low-cristobalite SiO2(101) with 4.9 F per nm², ligand transfer F* + BF2Cl → Cl* + BF3, which hands Cl to a top Si atom (originally bonded to 3 O and 1 F), A = 1.63 nm² per surface cell | ωB97M-V//r2SCAN+rVV10 (remark: r2SCAN+rVV10 missed its lab check on barriers) | energy barrier from the adsorbed state 1.31 eV | apparent activation barrier relative to the separated reactants 1.01 eV | reverse reaction barrier with the products still adsorbed 1.42 eV | max_(i<j) (Ej − Ei) along the reaction path, including desorption 1.31 eV
H-terminated Si(110) (one H per surface Si atom), etch step (*Si)(*SiH)2SiBr + H2O(g) → (*Si)(*SiH)SiBr(OH) + *SiH2 (H2O breaking the Si-Si chain bond), 1.25 nm² slab model | HSE06-D3(BJ)//r2SCAN+rVV10 with a CCSD(T) cluster correction (remark: r2SCAN+rVV10 missed its lab check on barriers) | activation energy Ea with respect to the adsorbed reactant state 2.86 eV | transition state energy ETS referenced to the free reactants 2.70 eV | reverse activation barrier 1.99 eV